First-principles data

Calculations on an O atom (bonded to 2 Si at 1.61 to 1.66 Å with an angle of 122°; 4.2 Å from the defect's centre; 1.6 Å into the amorphous SiO2 from the interface) at an O vacancy (charge +2; 0.4 Å into the orthorhombic Hf0.5Zr0.5O2 from the interface) in a stack of orthorhombic Hf0.5Zr0.5O2(100)/amorphous SiO2 stack with HSE06 ΔSCF (remark: atoms' shifts narrowly missed their lab check; one small model of the interface; the alloy is an ordered stand-in; includes this model's interface dipole) yield an O 1s CLS referenced to the mean line inside the orthorhombic Hf0.5Zr0.5O2 without the defect of 2.35 eV.

With hybrid DFT (HSE06), we obtain for a defect pair of a Ba atom occupying a Hf lattice site and the Cu interstitial in m-HfO2 (lowest-energy configuration for each charge state) (remark: not checked against measurements) an Ω_rel at q = 0 of 26.1 Å³.

With ωB97X-D3(BJ), we obtain for the gas-phase ligand exchange SiH2(OCH3)2 + AlH3 → SiH3OCH3 + AlH2(CH3O) an interatomic distance R(Si-H) of the newly created bond in the first product of 1.48 Å, a Mayer bond order of the new Si-H bond in the first product of 0.96, a Si Hirshfeld charge (first product) of 0.38 e, an Al-O bond length in the second product (bond formed by the reaction) of 1.69 Å, a MBO(Al–O) for the new bond in the second product of 1.17 and a Hirshfeld charge on Al in the second product of 0.56 e.

With DFT (r2SCAN), we obtain for Ar bound to the Al vacancy in cubic AlCo [#221] (Ar coordinated by 8 Co and 6 Al) (remark: not checked against measurements; run without spin, though r2SCAN would give the crystal moments; the small cell strains the interstitial, raising its energy) an interstitial Ar–vacancy binding energy without zero-point correction (positive = attractive) of 7.04 eV and a ZPE-corrected binding energy of interstitial argon to the vacancy (positive for attraction) of 7.07 eV.

Calculations on the reaction Ru(chd)(CO)3* → Ru(chd)(CO)2* + CO* on Ru/Si-terminated CsCl-type RuSi(110) (chd: 1,3-cyclohexadiene) with r2SCAN+rVV10//rev-vdW-DF2 (remark: this method puts whole depositions too far uphill) yield a Δ_rE for separately adsorbed species of -1.28 eV.

Calculations on the recoil ejection of WCl from the surface of clean W(110) + 7.1 Cl/nm² (12.68 eV outward recoil normal to the surface applied to all of WCl including shared ligands, one trajectory, 10 W-W, 1 W-Cl, 2 Cl-W bonds to the surface, W 1.93 Å below the highest atom, A = 0.85 nm², T = 0 K) with r2SCAN molecular dynamics yield a potential energy gain after 16.15 fs of 1.39 eV, a potential energy gain after 33.79 fs of 3.41 eV, a potential energy gain after 53.72 fs of 4.62 eV, a potential energy gain after 76.16 fs of 6.67 eV, a potential energy gain after 101.92 fs of 8.03 eV and a potential energy gain after 136.14 fs of 9.51 eV.

Calculations on a Ba atom occupying a Mo lattice site in 2H-MoSe2 with DD-RSH-CAM yield a nearest-neighbor Ba-Se distance (charge state -2) of 2.89 Å and a displacement of Ba from the lattice site in charge state -2 of 0.02 Å.

Calculations on the reaction Si-C + H2S → Si-SH + H-C of one molecule with one Si-C bond in amorphous SiOCN with 11% H (modelled as Si40O40N18C10H14) (at one 1.88 Å bond picked as typical, with the attacked Si bonded to 2 O, 1 N and 1 C, and the leaving C to 4 Si at angles of 105°, 111° and 122° to the bond, before the molecule comes) with r2SCAN+rVV10 (remark: the glass is a bond-switching model) yield a Bader atomic charge Q of the attacked silicon centre of 3.06 e and a leaving C Bader charge of -2.73 e.

Calculations on an O atom (bonded to 2 Ga; to 2 Ga and 1 Zn without the defect; 1.58 Å from the defect) at interstitial H (charge -1; as a hydroxyl; nearest metals Zn at 2.2 Å, Ga at 2.5 Å, Zn at 2.5 Å, Zn at 2.7 Å and Ga at 3.0 Å) in Ga-Zn-O in the amorphous phase (Ga:Zn at. ratio 1:1) with DFT (r2SCAN) (remark: such values missed their lab check; a learned potential made the glass; metals trap two of the electrons) yield a ¹⁷O C_Q of -5.20 MHz and a quadrupole asymmetry parameter η of 0.83.

With binary-encounter-Bethe (BEB) theory on G0W0 levels//ωB97X-D3(BJ), we obtain for gaseous SiF4(PMe3) (name: tetrafluoro(trimethylphosphine)silicon) (remark: not checked against measurements) a total electron impact ionisation cross-section at 12 eV of 0.182 Å², a total electron impact ionisation cross-section at 15 eV of 0.843 Å², a total electron impact ionisation cross-section at 20 eV of 4.32 Å², a total electron impact ionisation cross-section at 30 eV of 10.6 Å², a total electron impact ionisation cross-section at 50 eV of 16.5 Å² and a total electron impact ionisation cross-section at 70 eV of 18.5 Å².

Calculations on the gas-phase abstraction Cu(P(CH3)3)(acac) + Cl → Cu(P(CH2)(CH3)2)(acac) + HCl (acac: acetylacetonate) with r2SCAN-D4//ωB97X-D3(BJ) (remark: the same calculation in ωB97M-V missed its lab check on transition metals' reaction enthalpies) yield a ΔH of reaction at 298 K of -40.4 kJ/mol.

Calculations on an O atom (bonded to 4 In; 3.30 Å from the defect) at an O vacancy (charge +2; the missing O was bonded to 2 In and 1 Ga; nearest metals In at 2.0 Å, In at 2.3 Å, Ga at 2.5 Å, In at 3.1 Å and In at 3.4 Å) in non-crystalline In–Ga–Zn oxide with [In]:[Ga]:[Zn] = 2:1:1 with HSE06 on r2SCAN geometries (remark: such values missed their lab check; a learned potential made the glass; includes a lasting rearrangement of the glass) yield a ¹⁷O C_Q of 1.95 MHz.

Calculations on a single Co adatom on Al(111) with In in a quarter of its top layer with transition-state theory on RPBE with r2SCAN+rVV10's prefactor (remark: not checked against measurements; the adatom is metastable, as it's lower once it enters or rearranges the surface; functionals disagree on its spin; the added element's arrangement is assumed) yield a Γ_hop per path in the easiest direction at 25 °C of 0.13 s⁻¹, a Γ_hop per path in the easiest direction at 100 °C of 66 s⁻¹, a Γ_hop per path in the easiest direction at 250 °C of 79000 s⁻¹ and a Γ_hop per path in the easiest direction at 400 °C of 4e+06 s⁻¹.

With ωB97M-V/SMD//B3LYP-D4, we obtain for the breaking of the germanium–silicon bond of Ge(SiH3)2(OH)-SiH3, a cluster mimicking SiGe, by the F⁻ anion with the NH4⁺ cation in water (1 M pre-complexed etchant, +3 explicit H2O, direct reaction, no adduct formed) (remark: this method missed its lab check; no saddle was found, so a constrained structure stands in for it) a ΔG(TS1) vs. separated reactants (Ge-F forms, Ge-Si breaks, 25 °C) of 144.9 kJ/mol.

Calculations on Mg on Zr's site in monoclinic ZrO2 [P21/c] (net spin 1 μB at charge +1 and 0 μB at charge 0) with hybrid DFT (HSE06) (remark: the same atoms are lower as another defect) yield a mass-weighted lattice relaxation ΔQ between the +1 and 0 charge states of 2.34 amu^½ Å and a largest shift in atomic position between the relaxed +1 and 0 charge states of 0.19 Å.

Calculations on the reaction GeH4(g) + NH2* → NH(GeH3)* + H2(g) (exchange with a surface group; the two bonds swap partners) at a surface In atom on H-precovered InN(0001), reaction site excepted (H coverage of 3/4 monolayer, adjacent In-H group, surface supercell of 1.30 nm²) with ωB97M-V//r2SCAN+rVV10 (remark: not checked against measurements; the surface rearranged as it relaxed) yield an adsorption energy before reaction (negative if bound) of -0.58 eV, a reaction energy ΔE, separated reactants → separated products of 0.33 eV, a reaction energy from separated reactants to adsorbed products, before desorption of 0.32 eV and an energy required to desorb the gaseous product of 0.01 eV.